When Ca<sub>2</sub>Eu<sub>2</sub>In<sub>2</sub>N (1 0 1) (space group I4<sub>1</sub>/amd) is calculated with DFT-r2SCAN, the work function is 2.41 eV. We ran DFT-r2SCAN on Hf<sub>2</sub>AlSi (1 1 0) (space group Amm2) and found that its surface energy is 1.84 J/m2. When Ca<sub>2</sub>Ni<sub>3</sub>Rh (space group R-3m) is calculated with r2SCAN+rVV10, the bulk modulus is 114 GPa. We ran DFT-r2SCAN on Ag2GeTe3 (space group Cc) (no spin) and found that its density is 5.94 g/cm³ and its cohesive energy is 2.83 eV/atom.